Compound  Space group  Method  Remark  Net magnetic moment [μB/atom]
Zn4Ga4Mo3O16  P63mc  r2SCAN  -  0.00
LaRhP  P6̄m2  PBEsol  -  0.00
ThRuBi  F-43m  PBEsol  -  0.00
Y₃Co₆Sn₅  Immm  r2SCAN  -  0.00
TiP-type ZrAs  -  r²SCAN+rVV10  -  0.00
Sr₃InGeN₂  P2₁/m  r²SCAN+rVV10  -  0.00
NdPt6B2  P6/mmm  r²SCAN+rVV10  4f moments left out  0.00
YBr4O(ClO2)  Pc  r2SCAN  -  0.00
ZrAs2  P4/nmm  r2SCAN  -  0.00
RaBeO₂  Fd3̄m  r2SCAN  -  0.00
Ag₃AsO₄  P4̄3n  r2SCAN  -  0.00
RaSn₂P₂  I4₁/amd  r2SCAN  -  0.00